First-principles data

When acetone adsorbed on bare (100) face of TiN (cell footprint 1.16 nm²) is calculated with r2SCAN+rVV10, the shortest O–Ti distance between the molecule and the surface (O in the molecule, Ti in the surface) is 1.82 Å, the shortest C–Ti distance between the molecule and the surface (C in the molecule, Ti in the surface) is 2.26 Å, the largest C-O bond stretch on adsorption is 20 % and the net Bader charge of the adsorbed molecule is -1.01 e.
When (cyclopentadienyl)trimethoxohafnium adsorbed on a-TiO2 with a surface OH coverage of 4.1 per nm² (cell footprint 1.46 nm²) is calculated with r2SCAN+rVV10 (remark: one patch of a glass that a learned potential made), the shortest O–Ti distance between the molecule and the surface (O in the molecule, Ti in the surface) is 2.05 Å, the shortest Hf–O distance between the molecule and the surface (Hf in the molecule, O in the surface) is 2.24 Å, the largest Hf-O bond stretch on adsorption is 13 % and the net Bader charge of the adsorbed molecule is 0.18 e.